CsTiBr3 in P63/mmc | SevenNet-l3i5 (machine-learned potential) | E_form: -1.5 eV atom⁻¹
Sr2VNbO6 in P4/mmm | DFT-PBE | E_form: -2.8 eV atom⁻¹